First-principles data

formula	case	theory	remark	result
gaseous SiH2BrI⁺	doublet, cation of: bromoiodosilane	ωB97X-D3(BJ)	-	vibrational zero-point energy 0.519 eV; harmonic frequency of the softest vibrational mode 113 cm^-1; harmonic wavenumber of the highest-frequency mode 2374 cm^-1
MoF6* → MoF5* + F* on Mo(110) precovered with 7.1 F/nm²	supercell area of 1.12 nm²	harmonic transition-state theory on optB88-vdW//rev-vdW-DF2	the same calculation in rev-vdW-DF2 missed its lab check on clean surfaces' barriers; the layer rearranges into a higher form than its reference, and a lower one may exist; an adsorbed state may be short-lived; no saddle, as the path falls straight to the products; further bonds break past the saddle	base-10 logarithm of the forward reaction rate constant in s⁻¹ at 200 °C 10.0; base-10 logarithm of the forward reaction rate constant in s⁻¹ at 300 °C 10.1; base-10 logarithm of the forward reaction rate constant in s⁻¹ at 400 °C 10.2
H-terminated Si(001)-(2×1)	band of the bend of GeH bonded to three Si (2 modes per cell) at the reacting site before the step BH3(g) + H* → BH2* + H2(g) (at a surface Ge atom next to Si), 2.4 nm² surface cell	DFT-PBEsol	-	intensity-weighted band center in the harmonic approximation 541 cm^-1
InGaZnO4 quenched into the amorphous state at 3 K ps⁻¹	O atom (of a hydroxyl; neighbours Zn at 2.13 Å (which has 5 O), In at 2.21 Å (5 O), In at 2.49 Å (6 O); H at 0.970 Å; 0.97 Å from the defect) at interstitial H (charge +1; as a hydroxyl; nearest metals Zn at 2.4 Å, Zn at 2.5 Å, In at 2.6 Å, In at 2.8 Å and Ga at 3.3 Å)	HSE06 on r²SCAN geometries	such values missed their lab check; a learned potential made the glass	electric quadrupole coupling constant C_Q of the O-17 nucleus -5.86 MHz; asymmetry η_Q of the quadrupole coupling tensor 0.23
interstitial molecular O2 in amorphous indium zinc oxide (In:Zn = 1:2)	mean over positions adjacent to cavities, electron chemical potential at the CBM, measured from O2 gas	HISS	a learned potential made the glass; not checked against measurements, and a related check on crystals missed; without dispersion	charged-state formation energy (q = 0) 1.26 eV; charged-state formation energy (q = -1) 0.02 eV; charged-state formation energy (q = -2) -0.79 eV
sinoite (disilicon dinitride oxide)	substitutional Ti on the Si site (TiSi), charge -2, spin 1, about C1 symmetry, nucleus: Si with 1 O at 1.64 Å and 3 N at 1.64 to 1.75 Å, 3.31 Å from the atom with the most spin	r²SCAN on HSE06 geometries	this charge is never the stable one; the ground state is unsure	spin-up minus spin-down electron count in the atom's Voronoi cell 0.017 electrons
a-Al2O3 slab with 7.2 surface OH per nm²	dicarbonyl(methylcyclopentadienyl)(nitrosyl)molybdenum adsorbed on a full inhibitor layer of (dimethylamino)trimethylsilane (bound by SiMe3(NMe2) + H* → SiC3H9* + C2H7N; 2.7 per nm²), surface cell area 1.11 nm²	transition-state theory on r²SCAN+rVV10	not checked against measurements; one patch of a glass that a learned potential made; the slab has a lower form; with estimated vibrations	Arrhenius E_des for intact molecular desorption at 250 °C 0.65 eV; log10(A_des / s⁻¹) for molecular desorption at 250 °C 17.9; log10 of the first-order rate constant for molecular desorption in s⁻¹ at 150 °C 10.2; log10 of the first-order rate constant for molecular desorption in s⁻¹ at 250 °C 11.7; log10 of the first-order rate constant for molecular desorption in s⁻¹ at 350 °C 12.6
the 180° domain wall on (11-20) in wurtzite ZnS	the armchair inversion boundary, at -2% biaxial strain across the polar axis	LDA on r²SCAN+rVV10 geometries	not checked against measurements	σ_DW 245.2 mJ/m²; domain-wall motion barrier per unit wall area 174.7 mJ/m²
wurtzite Ga0.75Sc0.25N doped with 2.08% Lu on the cation sites	zero external stress, random alloy modelled by one Ga35Sc12LuN48 SQS, no domain walls	DFT (LDA)	not checked against measurements	elastic tensor component C11 298 GPa; elastic tensor component C12 145 GPa; elastic tensor component C13 126 GPa; elastic tensor component C33 259 GPa; elastic tensor component C44 77 GPa
SiO2 film on the Si(001) substrate	Si atom (bonded to 4 O at 1.61 to 1.63 Å; 3.0 Å from the defect's centre; 5.3 Å into the amorphous SiO2 from the interface) at a Si dangling bond (backed by three O) (charge 0; spin moment 1 μB; 3.1 Å into the amorphous SiO2 from the interface) in a stack	HSE06 ΔSCF	atoms' shifts narrowly missed their lab check; one small model of the interface; the mean of any spin-split line; the frozen core made Si's shifts 12% too large in test molecules	ΔBE (Si 2p, same atom, with defect minus without) -0.04 eV
the reaction SiCl2N(C(CH3)(NCH3))(CH3)* → SiClN(C(CH3)(NCH3))(CH3)* + Cl* on Ru/Si-terminated CsCl-type RuSi(110)	-	r²SCAN+rVV10//rev-vdW-DF2	not checked against measurements	ΔE_r (each adsorbed species calculated separately) 0.33 eV
Mo30Si45N25 with an amorphous structure	prepared by the melt-quenching technique	DFT-PBEsol	a learned potential made the glass	total DOS per atom at the Fermi energy 0.36 states/(eV atom)